At the HSE06 level, MgFeCr4O8 [Cm] shows a size of the largest magnetic moment inside any iron atomic sphere of 3.32 μB and a size of the largest magnetic moment inside any chromium atomic sphere of 2.47 μB.

According to HSE06, VTiInCl6 [C2/c] has a size of the largest magnetic moment inside any vanadium atomic sphere of 2.48 μB and a size of the largest magnetic moment inside any titanium atomic sphere of 0.84 μB.

At the HSE06 level, FeTlCl4 [P21/m] shows a size of the largest magnetic moment inside any iron atomic sphere of 3.93 μB and a size of the largest magnetic moment inside any chlorine atomic sphere of 0.14 μB.

According to HSE06, K2AgSnCl8 [P-1] has a size of the largest magnetic moment inside any silver atomic sphere of 0.41 μB and a size of the largest magnetic moment inside any chlorine atomic sphere of 0.13 μB.

According to HSE06, K3Rb2TeO6 [C2/m] has a size of the largest magnetic moment inside any oxygen atomic sphere of 0.23 μB.

At the HSE06 level, Na3LuF7 [Cm] shows a size of the largest magnetic moment inside any fluorine atomic sphere of 0.27 μB.

At the HSE06 level, K2Zn3AcF12 [R-3m] shows a size of the largest magnetic moment inside any zinc atomic sphere of 0.10 μB.

According to HSE06, Mn2PbO6 [P-31m] has a size of the largest magnetic moment inside any manganese atomic sphere of 2.57 μB.

According to HSE06, Li3Co3P4O16 [P1] has a size of the largest magnetic moment inside any cobalt atomic sphere of 3.14 μB and a size of the largest magnetic moment inside any oxygen atomic sphere of 0.11 μB.

According to HSE06, Ti4Am3YO12 [P1] has a size of the largest magnetic moment inside any americium atomic sphere of 5.97 μB and a size of the largest magnetic moment inside any titanium atomic sphere of 0.62 μB.

At the HSE06 level, Mn2Cs3Cl2F5 [I4/mmm] shows a size of the largest magnetic moment inside any manganese atomic sphere of 4.24 μB.

According to HSE06, olivine CoLiAsO4 has a size of the largest magnetic moment inside any cobalt atomic sphere of 2.63 μB.

At the HSE06 level, CuPr2BaO5 [P4/mbm] (remark: 4f moments left out) shows a size of the largest magnetic moment inside any copper atomic sphere of 0.69 μB.

At the HSE06 level, Zn2Rb2F7 [Cmmm] shows a size of the largest magnetic moment inside any zinc atomic sphere of 0.16 μB and a size of the largest magnetic moment inside any fluorine atomic sphere of 0.13 μB.

At the HSE06 level, Ce2RbBr7 [Cmmm] shows a size of the largest magnetic moment inside any cerium atomic sphere of 0.99 μB.

According to HSE06, NaK4F6 [R-3c] has a size of the largest magnetic moment inside any fluorine atomic sphere of 0.17 μB.

At the HSE06 level, FeCmO3 [Pnma] shows a magnitude of the largest Cm magnetic moment within an atomic sphere of 6.41 μB and a size of the largest magnetic moment inside any iron atomic sphere of 3.99 μB.

At the HSE06 level, Bi2RhLa [P4/nmm] shows a size of the largest magnetic moment inside any rhodium atomic sphere of 0.62 μB.

According to HSE06, MoInMgO4 [Imma] has a size of the largest magnetic moment inside any molybdenum atomic sphere of 1.72 μB.

According to HSE06, Sr5Sn3F [I4/mcm] has a size of the largest magnetic moment inside any tin atomic sphere of 0.11 μB.

According to HSE06, Cr2In2F7 [Cmmm] has a size of the largest magnetic moment inside any chromium atomic sphere of 3.23 μB.

According to HSE06, Mn2CaCl6 [C2/m] has a size of the largest magnetic moment inside any manganese atomic sphere of 4.51 μB.

At the HSE06 level, UTlCl6 [C2/m] shows a size of the largest magnetic moment inside any uranium atomic sphere of 1.06 μB.

According to HSE06, WRb3F6 [P4/mnc] has a size of the largest magnetic moment inside any tungsten atomic sphere of 1.50 μB.

At the HSE06 level, IrSr3LiO6 [C2/c] shows a size of the largest magnetic moment inside any iridium atomic sphere of 0.89 μB and a size of the largest magnetic moment inside any oxygen atomic sphere of 0.17 μB.

At the HSE06 level, CaLa7Mn8O24 [Pm] shows a size of the largest magnetic moment inside any manganese atomic sphere of 3.45 μB.

According to HSE06, UGdLi4O6 [C2] has a size of the largest magnetic moment inside any gadolinium atomic sphere of 6.86 μB and a size of the largest magnetic moment inside any uranium atomic sphere of 0.87 μB.

At the HSE06 level, Cr3(P2O7)2 [P-1] shows a size of the largest magnetic moment inside any chromium atomic sphere of 3.24 μB.

At the HSE06 level, CaMnMo2O8 [I-4m2] shows a size of the largest magnetic moment inside any manganese atomic sphere of 4.37 μB.

According to HSE06, C12H8AgN2O4 [P21/c] has a size of the largest magnetic moment inside any silver atomic sphere of 0.49 μB.

According to HSE06, RbBiMn2Cl8 [P-1] has a size of the largest magnetic moment inside any manganese atomic sphere of 4.41 μB.

According to HSE06, FeMn7Ca3Sr5O24 [Cm] has a size of the largest magnetic moment inside any iron atomic sphere of 3.45 μB and a size of the largest magnetic moment inside any manganese atomic sphere of 2.66 μB.